DFT results

formula & space group & case & functional & remark & result \\
\hline
β-Si3N4(0001) with 6.0 OH and 6.0 NH per nm², carrying the product of O-H* + Ru(tmm)(CO)3 → O-Ru(CO)3(tmm·H)* & - & reaction Ru(CO)3(tmm·H)* + H2 → RuH(CO)3* + tmm·H2, surface cell area 1.50 nm², p = 10 Pa & transition-state theory on r2SCAN+rVV10 & not checked against measurements; the slab has a lower form; with estimated vibrations & log₁₀ of the net reaction rate per surface site (s⁻¹) at 150 °C, side reactions ignored -10.8; log₁₀ of the net reaction rate per surface site (s⁻¹) at 250 °C, side reactions ignored -8.2; log₁₀ of the net reaction rate per surface site (s⁻¹) at 350 °C, side reactions ignored -6.4; log₁₀ of the net reaction rate per surface site (s⁻¹) at 450 °C, side reactions ignored -5.1 \\
Ag$_5$Pb$_2$O$_6$ & P$\bar{3}$1m & DFT-r2SCAN optimised crystal structure & LAK & - & areal ballistic conductance for transport normal to the (0001) plane 0.123 ×10¹⁵ S/m²; areal ballistic conductance for transport normal to the (10$\bar{1}$0) plane 0.170 ×10¹⁵ S/m²; areal ballistic conductance for transport normal to the (11$\bar{2}$0) plane 0.169 ×10¹⁵ S/m²; areal ballistic conductance for transport normal to the (10$\bar{1}$1) plane 0.145 ×10¹⁵ S/m² \\
amorphous In-Ga-Zn oxide (In:Ga:Zn = 3:1:1) & - & O atom (bonded to 1 In and 3 Zn at 1.98 to 2.17 Å), defect-free, quenched sample 4 & r2SCAN with semicore states & such values missed their lab check; a learned potential made the glass & ¹⁷O quadrupolar coupling constant C_Q 2.26 MHz \\
gas-phase reaction GaH2(OH) → GaH + H2O & - & - & transition-state theory on r2SCAN-D4//PBE0-D3(BJ) & not checked against measurements & base-10 logarithm of the high-pressure limiting rate constant (in s⁻¹) at 200 °C -11.5; base-10 logarithm of the high-pressure limiting rate constant (in s⁻¹) at 300 °C -7.1; base-10 logarithm of the high-pressure limiting rate constant (in s⁻¹) at 400 °C -3.9 \\
gas-phase reaction Sr(hfac)2 → Sr(hfac) + hfac & - & hfac: hexafluoroacetylacetonato & a collision-limit estimate on ωB97M-V//PBE0-D3(BJ) & not checked against measurements & upper bound on log10(k∞/s⁻¹) at 200 °C -37.2; upper bound on log10(k∞/s⁻¹) at 300 °C -27.0; upper bound on log10(k∞/s⁻¹) at 400 °C -19.8 \\
V_O defect in amorphous InGaZnO$_4$ & - & Fermi energy at E$_C$, chemical potential set by ½O$_2$ & HISS & a learned potential made the glass; not checked against measurements; some of its traps are shallow in r2SCAN, and may ionise in a larger cell & formation energy standard deviation among defect sites, charge 0 0.51 eV \\
fivefold site on the (01$\bar{1}$2) surface of GaF$_3$ & - & reaction Ga(hfac)2* + F* → Ga vacancy + GaF(hfac)2(g) at a top Ga atom (originally bonded to 5 F), 2.01 nm² slab cell & r2SCAN+rVV10 & not checked against measurements; a state may be metastable & desorption energy of the volatile etch product 4.09 eV \\
clean (0001) facet of Ru & - & HfCl4 adsorbed on a full inhibitor layer of butylphosphonic acid (bound by BuPO3H2 → PC4H10O3* + ½ H2; 5.7 per nm²), in-plane cell area 1.57 nm² & transition-state theory on r2SCAN+rVV10 & not checked against measurements; the reference layer relaxed to a lower form; with estimated vibrations & Arrhenius activation energy for molecular desorption (250 °C) 0.43 eV; log₁₀ of the Arrhenius prefactor for desorption of the intact molecule, in s⁻¹, at 250 °C 16.5; lg(k$_{des}$/s⁻¹), molecular desorption, T = 150 °C 11.4; lg(k$_{des}$/s⁻¹), molecular desorption, T = 250 °C 12.4; lg(k$_{des}$/s⁻¹), molecular desorption, T = 350 °C 13.0 \\
clean (111) facet of Cu & - & reaction HfCl4 → HfCl3* + Cl* at a full inhibitor layer of pyridine (bound by pyridine → C5H4N* + ½ H2; 4.7 per nm²), less one molecule per cell,, in-plane cell area 1.48 nm² & r2SCAN+rVV10 & not checked against measurements; the inhibitors move aside, over an unknown barrier & reaction energy from the separated reactants to the adsorbed products -0.78 eV \\
single Na atom on suspended single-layer 1H-NbS$_2$ with one V_S in the top face & - & at its adsorption site for approach from above & rev-vdW-DF2 & the same calculation in r2SCAN+rVV10 missed its lab check & z − z$_{mid}$, with z$_{mid}$ the mid-plane of the sheet 3.10 Å \\
COOH* dissociation into CO* and OH* on Mo(321) & - & - & RPBE//rev-vdW-DF2 & - & E$_a$ from the adsorbed reactant 0.75 eV \\
amorphous Al$_2$O$_3$ with 7.2 OH per 100 Å² of surface & - & reaction O-H* + HBpin → O-B(pin)* + H2 (HBpin = pinacolborane), in-plane cell area 1.11 nm² & optB88-vdW//r2SCAN+rVV10 & not checked against measurements; one patch of a glass that a learned potential made; other bonds change too; the slab has a lower form & reaction energy from the separated reactants to the adsorbed products -1.87 eV; energy of the separated products relative to the separated reactants -1.75 eV; energy required to desorb the gaseous product 0.12 eV \\
single Ir_ad on W(110) + 0.5 ML O (2×1 adlayer in 3-fold hollows) & - & - & rev-vdW-DF2 & the same calculation in r2SCAN+rVV10 missed its lab check on metal adatoms & adsorption energy referenced to the isolated gas-phase atom (negative if bound) -6.972 eV \\
rock-salt TaC & Fm-3m & Si on Ta's site & RPBE & not checked against measurements & isotropic elastic dipole (positive for lattice expansion) -6.4 eV \\
amorphous SiO$_2$ with 4.1 OH per 100 Å² of surface & - & trichloro(cyclopentadienyl)hafnium adsorbed on a full inhibitor layer of (dimethylamino)trimethylsilane (bound by SiMe3(NMe2) + H* → SiC3H9* + C2H7N; 2.8 per nm²), less one molecule per cell,, in-plane cell area 1.45 nm² & optB88-vdW//r2SCAN+rVV10 & not checked against measurements; one patch of a glass that a learned potential made; the slab has a lower form & molecular adsorption energy (negative if bound) -0.97 eV \\
surface reaction CCN(ads) → CN(ads) + C(ads) on Si-terminated PtSi(011) (lattice constants b < a < c) & - & - & r2SCAN+rVV10//rev-vdW-DF2 & the same calculation in rev-vdW-DF2 missed its lab check; the surface itself rearranges & E$_a$ from the adsorbed reactant 2.34 eV \\
amorphous In-Zn-O with In:Zn = 1:3 & - & O atom (neighbours Zn at 1.99 Å (which has 3 O), Zn at 2.02 Å (4 O), In at 2.13 Å (6 O), In at 2.30 Å (6 O)), defect-free, melt-quenched sample 4, broadened by 1 eV, energy scale aligned to the experimental peak of ZnO & r2SCAN with half a core hole & not checked against measurements; a learned potential made the glass & O K-edge absorption intensity at the top of peak 1 of 2 (as a cross section) 1.26 Mb; peak absorption cross section at the oxygen K edge (2nd peak out of 2) 0.99 Mb \\
excess oxygen atom in a-Ru$_{37}$Ta$_{37}$N$_{26}$ & - & in one cell, at the most stable site, with nearby atoms Ru 2.04, Ta 2.05, Ta 2.11, Ta 2.12 Å away, without zero-point energy & r2SCAN & not checked against measurements; a learned potential made the glass & energy of solution per solute atom at the most favorable site with respect to gas-phase triplet O$_2$ -3.52 eV \\
cubic indium oxide & - & Ti$_\text{In}$-O$_\text{i}$ pair, lowest-energy configuration for each charge state & HSE06 & the supercell may bias an open shell's anisotropy; not checked against measurements & lowest (most negative or least positive) strain derivative of the formation energy among defect orientations, (001) biaxial tension, charge state +2, Fermi level at the valence band maximum -52 meV/%; biaxial strain coefficient of the defect formation energy ((001) plane, tensile positive), highest value over all orientations, charge state +2, Fermi energy at the valence-band edge -6 meV/%; strain derivative of the defect formation energy for uniaxial stress along [110] (tensile strain positive), charge state +2, E$_F$ at the VBM, minimum over defect orientations -42 meV/%; maximum strain derivative of the defect formation energy over orientations, uniaxial tension along [110], charge state +2, Fermi level at the VBM 7 meV/% \\
fluorinated anatase TiO$_2$(101) at 10.3 F/nm² & - & reaction TiCl2* + 2 F* → Ti vacancy + TiF2Cl2(g) at a top Ti atom (originally bonded to 4 O and 2 F), 1.16 nm² slab cell & r2SCAN+rVV10 & not checked against measurements; a state may be metastable & desorption energy of the volatile etch product 3.46 eV \\
electron-induced loss of a singly charged fluorine cation from gas-phase PHF leaving neutral PH and 2 free electrons & - & - & B2GP-PLYP-D3(BJ)//ωB97X-D3(BJ) & not checked against measurements & thermochemical threshold at 0 K 22.01 eV \\
amorphous phase of In-Ga-Zn-O with 1:3:2 cation stoichiometry & - & H atom (of a hydroxyl; nearest O at 0.969 and 2.81 Å; its O has Ga at 1.94 Å (which has 5 O), Zn at 2.00 Å (4 O)) at interstitial H (charge -1; as a hydroxyl; nearest metals Ga at 2.4 Å, Zn at 2.5 Å, In at 3.1 Å, Ga at 3.4 Å and Zn at 3.7 Å) & r2SCAN & such values missed their lab check, which had only other elements; a learned potential made the glass; it may ionize in a larger cell; metals trap two of the electrons, and in HSE06 such forms are almost never as stable as charge +1 & ²H NMR quadrupolar coupling parameter C_Q 0.294 MHz; EFG asymmetry parameter η 0.08 \\
pair of neutral Fe and I atoms in vacuum & - & lowest-energy state found, with respect to the isolated atoms & scalar-relativistic r2SCAN & not checked against measurements & interaction energy at a separation of 2.2 Å -2.564 eV \\
single Fe atom on suspended single-layer 1H-WSe$_2$ with one V_Se in the top face & - & at its adsorption site for approach from above & r2SCAN+rVV10 & this method missed its lab check & z − z$_{mid}$, with z$_{mid}$ the mid-plane of the sheet 1.74 Å \\
a free-standing (111) film of 5 cation layers cut from cubic (Fm-3m) HfO2 & - & with 2 H2O taken up on each face per 44 Å² cell & r2SCAN+rVV10 & not checked against measurements; the film left that phase as it relaxed, and what it became depends on the search & mean surface M–(μ_3-OH) distance 2.32 Å; mean Bader charge of surface μ_3-OH -0.69 e \\
EtCOOH adsorbed on Si(100)-(2×1), with one Cl on each dimer atom & - & associative (non-dissociative) adsorption at 0.85 nm⁻² & r2SCAN+rVV10 & at best metastable, as a reacted form is lower in r2SCAN+rVV10 & shortest non-bonded adsorbate C to surface Cl distance 3.27 Å \\
polar orthorhombic (Pca21) Hf0.5Zr0.5O2 & - & clamped to the polar phase's (001) plane at +2% biaxial strain, in its own lowest orientation, one quasi-random Hf16Zr16O64 cell & r2SCAN+rVV10 & not checked against measurements & computed band gap 4.51 eV \\
cobalt–CH$_3$N(CH$_3$)CH$_2$CHN(CH$_3$)CH$_3$ fragment on the Si-terminated CoSi$_2$(111) surface & - & - & rev-vdW-DF2 & - & smallest bond length between Co of the adsorbate and Si of the surface 2.29 Å; shortest bond between an Co atom of the adsorbate and an Co atom of the surface 2.60 Å; smallest bond length between N of the adsorbate and Si of the surface 2.24 Å; Co–N bond length in the adsorbate 2.02 Å; longest intra-adsorbate C-N bond length 1.48 Å; Co–C bond length in the adsorbate 1.93 Å \\
amorphous phase of In-Ga-Zn-O with 10:1:1 cation stoichiometry & - & O atom (bonded to 3 In and 1 Zn; 3.56 Å from the defect) at an O vacancy (charge 0; the missing O was bonded to 3 In; nearest metals In at 2.0 Å, In at 2.1 Å, In at 2.3 Å, In at 2.9 Å and Zn at 3.2 Å) & LAK on r2SCAN geometries & such values missed their lab check; a learned potential made the glass; it may ionize in a larger cell & ¹⁷O quadrupolar coupling constant C_Q -2.63 MHz \\
gas-phase reaction Hf(CH3)2Cp2 → Hf(CH2)Cp2 + CH4 & - & - & rev-vdW-DF2//PBE0-D3(BJ) & the same calculation in ωB97M-V missed its lab check on main-group barriers; the saddle lies below the separated products & activation enthalpy of an individual reaction step at 298 K 150.4 kJ/mol \\
substitutional N on the O site in amorphous Ga-Zn-O (Ga:Zn = 2:1) & - & at an O site originally bonded to Ga at 1.94 Å, Zn at 1.97 Å, Zn at 1.98 Å, Ga at 2.13 Å, Fermi level at the conduction band minimum, against ½N2 and ½O2 & HISS & a learned potential made the glass; not checked against measurements, and a related check on crystals missed; a single hole may be bound too weakly; one site in one model & E$_f$ (q = 0) 5.00 eV \\
HfO$_2$/SiO$_2$ bilayer on (001)-oriented Si$_{0.75}$Ge$_{0.25}$ epitaxially strained to the Si lattice & - & O atom (bonded to 1 Si at 1.71 Å and 3 Hf at 2.27 to 2.33 Å; 2.0 Å into the amorphous HfO2 from the SiO2/HfO2 interface nearest the channel's upper face) in a stack & HSE06 & one small model of the interface; the alloy is an ordered stand-in & oxygen partial atomic charge (IAO scheme, ground state) -0.85 e \\